Task: estimate the GLLB-SC result for As₂O₃ in R3m, No. 160 (ε = -3% along [11̄00], all other strain components zero).
Answer: direction-averaged hole mass m_h (harmonic mean) 1.328 m_0

Q: What does SevenNet-0 (machine-learned potential) give for NiLa₂P in Pnma, No. 62?
A: The volume is 23.9 A^3/atom.